DFT results

h-BN (space group P63/mmc), O on N's site next to a vacancy of B, at the measured lattice, charge -1, spin 1/2, about C2v symmetry, nucleus: N with 2 B at 1.39 to 1.40 Å, with the most spin, mean of 2 alike
functional: r2SCAN on HSE06 geometries
remark: in a test radical the isotropic part was over 25% off the all-electron value
¹⁴N Fermi contact hyperfine constant: 104 MHz
dipolar hyperfine coupling T of ¹⁴N (A∥ = A_iso + 2T): 22.0 MHz

wurtzite AlN (space group P6₃mc), Cr_Al, charge -2, spin 5/2, about C3v symmetry, nucleus: N with 3 Al at 1.82 Å and 1 Cr at 2.13 Å, 2.13 Å from the atom with the most spin
functional: HSE06
¹⁴N Fermi contact hyperfine constant: -1.46 MHz
dipolar hyperfine coupling T of ¹⁴N (A∥ = A_iso + 2T): -0.27 MHz
¹⁴N nuclear quadrupole coupling constant: 0.07 MHz
integrated spin magnetization in the atom's Voronoi volume: 0.065 electrons
Ns↑ − Ns↓ in the atom's PAW sphere: -0.003 electrons
p-orbital spin population in the atom's PAW sphere: -0.008 electrons